Computed values

With r2SCAN+rVV10, we obtain for Ge-substituted Hf$_{0.5}$Zr$_{0.5}$O$_2$ (monoclinic, P21/c) with a Ge cation fraction of 9.38% (unstressed, disorder represented by a single Zr$_{15}$Hf$_{14}$Ge$_3$O$_{64}$ quasirandom cell) an angle between the a and c axes of the monoclinic cell (β) of 98.4 ° and a cell volume divided by the number of cation sites of 34.41 Å³.

With transition-state theory on r2SCAN+rVV10, we obtain for a single Cu adatom at a close-packed step of Al(100) (remark: this method missed its lab check on barriers) a hop-over (roll-over) step-descent rate per path at 25 °C of 1.8e-08 s⁻¹, a hop-over (roll-over) step-descent rate per path at 100 °C of 0.00023 s⁻¹, a hop-over (roll-over) step-descent rate per path at 250 °C of 11 s⁻¹ and a hop-over (roll-over) step-descent rate per path at 400 °C of 4400 s⁻¹.

Calculations on Si substituting for Co at the Σ9 (221)[1-10] symmetric tilt grain boundary in fluorite CoSi2 (lowest-energy site, one antisite per 1.27 nm²) with r²SCAN yield a minimum Si-Co distance from the antisite atom of 2.35 Å, a nearest-neighbour Si-Si distance of the antisite atom of 2.36 Å, a Bader partial charge of the Si antisite defect atom of -0.22 e and a volume of the Voronoi cell centred on the Si antisite atom of 13.8 Å³.

Calculations on the reaction PH2(tBu) → PH(tBu)* + H* (opening one of the surface's Si-Si bonds; PH2(tBu) = (tert-butyl)phosphine) on Si(100)-(2×1), with one Cl on each dimer atom (1.18 nm² cell, gas at 10 Pa) with transition-state theory on r2SCAN+rVV10 (remark: this method missed its lab check on sticking probabilities; the product can fall back, so it assumes a further step that takes 1 s; with estimated vibrations) yield a log₁₀ of the net reaction rate per surface site (s⁻¹) at 150 °C, side reactions ignored of -19.7, a log₁₀ of the net reaction rate per surface site (s⁻¹) at 250 °C, side reactions ignored of -18.7, a log₁₀ of the net reaction rate per surface site (s⁻¹) at 350 °C, side reactions ignored of -18.0 and a log₁₀ of the net reaction rate per surface site (s⁻¹) at 450 °C, side reactions ignored of -17.5.

With r2SCAN + Boltzmann transport with a constant mean free path, we obtain for Zr$_5$Sn$_3$C (P6$_3$/mcm, hexagonal) (r2SCAN-optimized geometry) (remark: this method missed its lab check; so anisotropic that a polycrystal's value can lie far from the mean) a n$_H$(295 K) from the magnitude of the mean Hall coefficient of 1.49 ×10²² cm⁻³ and a Hall-effect mobility at 295 K per nm of carrier mean free path of 1.93 cm²/(V s).

Calculations on a layer of PF$_3$ adsorbed on the molybdenum/silicon-terminated (110) face of tetragonal-phase MoSi$_2$ (1.25 nm² surface supercell) with optB88-vdW//rev-vdW-DF2 (remark: not checked against measurements) yield a ΔE$_{ads}$ per adsorbate (mean, 0.8 nm^-2, negative = exothermic) of -1.74 eV, a ΔE$_{ads}$ per adsorbate (mean, 1.6 nm^-2, negative = exothermic) of -1.77 eV, a ΔE$_{ads}$ per adsorbate (mean, 2.4 nm^-2, negative = exothermic) of -1.79 eV, a ΔE$_{ads}$ per adsorbate (mean, 3.2 nm^-2, negative = exothermic) of -1.79 eV, a ΔE$_{ads}$ per adsorbate (mean, 4.0 nm^-2, negative = exothermic) of -1.78 eV and a ΔE$_{ads}$ per adsorbate (mean, 4.8 nm^-2, negative = exothermic) of -1.80 eV.

Calculations on Cl(ads) on the Al-terminated (100) face of RuAl (1.4 chlorine atoms per square nanometre, energetically most favourable site) with rev-vdW-DF2 yield a Δz of Cl from the topmost clean-surface atoms (positive outward) of 2.43 Å, a Cl–Al NN distance of 2.21 Å and a Bader charge on Cl of -0.85 e.

Calculations on thermal atomic layer deposition of molybdenum on Mo(110) from bis(cyclopentadienyl)molybdenum dihydride with O$_2$ as the co-reactant (doses: 10 Pa for 2 s then 100 Pa for 10 s, with 5 s purges) with a mean-field microkinetic model on optB88-vdW//rev-vdW-DF2 (worse than guessing on published processes) (remark: this model missed its lab check; the model has no sink for the precursor's carbon, so any that stays limits growth; saturation is unsure, as dense layers rebuild the surface; self-limited growth, with solid MoO2 favoured) yield a net areal density of Mo atoms added per cycle at 200 °C of 1.7 atoms/nm² and a net areal density of Mo atoms added per cycle at 300 °C of 1.6 atoms/nm².